[PBEsol (partly with r²SCAN force constants) + T-matrix and Boltzmann transport] ZnInGaO₄ in R3m, Cr_Zn defect, RTA at 300 K, ordered configuration, 1×10²⁰ cm⁻³ defects in the +2 charge state with 2 unpaired electrons each, without scattering by free carriers (remark: the same calculation in r2SCAN missed its lab check on dopants that give free carriers; the defect's scattering is probably a little low; leaves out scattering by the defect's spin or reorientation; the real, disordered material conducts heat much less well): phonon frequency at 50% thermal conductivity accumulation = 1.4 THz, phonon MFP Λ at κ_cum/κL = 50% = 230 nm
[PBEsol (partly with r²SCAN force constants) + T-matrix and Boltzmann transport] 4H-SiC, W_Si defect, 4H phase at 300 K, k-type Si position, uncharged, 2 unpaired e⁻, defect conc. 1E20/cm3, relaxation-time approx. (remark: the same calculation in r2SCAN missed its lab check; leaves out scattering by the defect's spin or reorientation; from a small supercell, whose images affect the defect strongly): phonon frequency at 50% thermal conductivity accumulation = 6.0 THz, phonon MFP Λ at κ_cum/κL = 50% = 85 nm
[PBEsol (partly with r²SCAN force constants) + T-matrix and Boltzmann transport] C in Fd3̄m, Tiᵢ defect, neutral defects, 1 × 10²⁰ cm⁻³, 300 K, RTA (remark: the same calculation in r2SCAN missed its lab check; from a small supercell, whose images affect the defect strongly): phonon frequency at 50% thermal conductivity accumulation = 4.6 THz, phonon MFP Λ at κ_cum/κL = 50% = 2000 nm
[r²SCAN + T-matrix and Boltzmann transport] zinc-blende GaAs in F-43m, interstitial Ni, neutral, 1e20 defects/cm³, 300 K, relaxation-time approximation (remark: this method missed its lab check): phonon frequency at 50% thermal conductivity accumulation = 1.4 THz, phonon MFP Λ at κ_cum/κL = 50% = 240 nm
[HSE06 (partly with r²SCAN force constants) + T-matrix and Boltzmann transport] corundum (Al₂O₃), H_O defect, charge state +1, free-carrier scattering neglected, defect concentration 1 × 10²⁰ cm⁻³, T = 300 K, RTA (remark: the same calculation in r2SCAN missed its lab check on dopants that give free carriers; the defect's scattering is probably a little low): phonon frequency at 50% thermal conductivity accumulation = 4.6 THz, phonon MFP Λ at κ_cum/κL = 50% = 56 nm